Calculated properties

With PET-OMAD-S (machine-learned potential), we obtain for the (100) surface of YPtAg2 [I4/mmm] (8.0 Å film) a surface formation energy of 1.51 J/m2. With HSE06, we obtain for the (11-20) surface plane of Ta₂NbWC₂ [P3m1, #156] (9.3 Å slab) a WF of 3.58 eV. With HSE06+D3(BJ), we obtain for a phosphorus-on-sulfur substitution (1-fold site) in Bi₂OS₂ [P4/nmm, #129] (25% P-doped) a calculated energy separation between the highest filled and lowest empty states of 0.000 eV. With HISS, we obtain for the (10-10) surface plane of TiNiSi [P-62m, #189] (5.2 Å slab) (remark: doubtful: it includes the strain energy of another functional's geometry) a surface formation energy of 2.95 J/m2.